Computed values

Compound & Space group & System & Theory & Remark & Electron affinity [eV] & measured \\
\hline
ordered Sn$_{0.2}$Ge$_{0.8}$Te & Cm & (010) surface, 8.4 Å thick film & r2SCAN+rVV10 & - & 4.02 & - \\
CsHgTlCl$_{6}$ & P312 & (11-20) surface, 13.7 Å thick film & PBEsol & - & 4.94 & - \\
Ba2Zn2O2SeTe & P3m1 & (11-20) surface, 6.3 Å film & r2SCAN+D3(BJ)-ATM & - & 1.88 & - \\
BeZnS2 & I-42d & (110) surface, 3.6 Å film & MS0 & - & 2.48 & - \\
BaO$_{3}$ & Aea2 & (010) surface, 10.7 Å thick film & HSE06 & - & 0.94 & - \\
aluminium selenide & - & (110) surface slab, roughly 7 angstroms thick & HSE06 & - & 3.66 & - \\
TeAsCl & P3m1 & two-dimensional structure, number of layers: 2 & MS0 & doubtful & 3.59 & - \\
CdSnZnO$_{3}$ & P2$_{1}$/m & (010) surface, 6.6 Å thick film & r2SCAN+D3(BJ) & - & 4.10 & - \\
RhGaSe$_{3}$ & P2$_{1}$/m & two-dimensional structure, number of layers: 3 & rVV10 & - & 4.94 & - \\
Zn$_{2}$SnSiAs$_{4}$ & I-42m & (100) surface, 8.5 Å thick film & HSE06 & - & 4.67 & - \\
InAsS$_{3}$ & - & As-site P in a sheet, 1 out of 4 & LDA & - & 5.22 & - \\
K$_{3}$NbO$_{2}$S$_{2}$ & Fmm2 & (110) surface, 10.3 Å thick film & r2SCAN & - & 2.55 & - \\
K3Na2I5 & Immm & (010) surface, 13.7 Å film & GAM & - & 1.96 & - \\
BeCdHgTe$_{3}$ & Cm & (010) surface, 10.9 Å thick film & WC & - & 3.89 & - \\
aluminum arsenide & - & (110) surface, 12.1 Å thick film & r2SCAN & - & 4.24 & AlAs (zincblende, F-43m): electron affinity = 3.5 eV (298 K) \\
titanium diselenide & Fd-3m & (001) surface, 12.6 Å thick film & HISS & - & 5.48 & - \\
SrMgH4 & Cmc21 & (010) surface, 19.9 Å film & PBEsol+D3(BJ) & - & 2.19 & - \\
yttrium tantalate & I4$_{1}$md & (110) surface, 7.3 Å thick film & sX-LDA & - & 3.58 & - \\
InSiTe3 & - & Ga substituting for In in a sheet, 1 in 6 & sX-LDA & - & 4.72 & - \\
HgGa$_{4}$Sb$_{4}$Te & R3m & (11-20) surface, 4.4 Å thick film & HSE06 & - & 3.71 & - \\
RbK2I3(11-20) & P-3m1, no. 164 & 12.6 Å thick layer & r2SCAN & - & 1.40 & - \\
SrAlSiH & - & (11-20) film, about 8 Å thick, with Br for the outermost H & PBEsol & - & 3.72 & - \\
Pb$_{3}$CdSnTe$_{5}$ & Cm & (010) surface, 4.5 Å thick film & PBEsol & - & 3.82 & - \\
CuTeSeCl & P2$_{1}$/c & two-dimensional structure, number of layers: 2 & MS1 & - & 4.09 & - \\